DFT results

When an osmium atom occupying a gallium lattice site in zinc-blende gallium(III) arsenide [F-43m, No. 216] (charge 0, spin 1/2, about C3v symmetry, nucleus: As with 1 Os at 2.40 Å and 3 Ga at 2.46 Å, 2.4 Å from the atom with the most spin) is calculated with r²SCAN on HSE06 geometries (remark: sensitive to the k-mesh; the isotropic part lacks core polarization; in a test radical the isotropic part was over 25% off the all-electron value), the isotropic ⁷⁵As hyperfine coupling a is 133 MHz and the axial ⁷⁵As hyperfine coupling b (A∥ = a + 2b) is 20.0 MHz.